Computed values

At the r²SCAN0 level, triclinic sodium metaphosphate (space group P-1, No. 2) shows a computed energy gap of 8.49 eV.
At the r²SCAN+rVV10 level, Cu2MgTe2 (space group P-3m1) (no spin) shows a computed energy gap of 0.58 eV.